First-principles data

Within HISS, D1a WNi$_4$ is found to have an electronic density of states near the Fermi level (within about 0.2 eV) of 0.456 states/eV per atom. YCr$_2$Si$_2$ (I4/mmm) was studied in hybrid DFT (HSE06), where its electronic density of states near the Fermi level (within about 0.2 eV) equals 0.270 states/eV per atom and its max. atomic spin moment m$_s$ equals 3.283 μB.